DFT results

Calculations on SrCp2 adsorbed on bare Cu(111) (coverage 1.14 per nm², intact) with r2SCAN+rVV10 yield a minimum Sr-Cu distance between adsorbate Sr and surface Cu of 3.03 Å, a minimum C-Cu distance between adsorbate C and surface Cu of 2.32 Å, a maximum change in Sr–C bond length upon adsorption of 0.206 Å, a largest change in C-C bond length on adsorption of -0.021 Å and a maximum change in C–H bond length upon adsorption of 0.019 Å.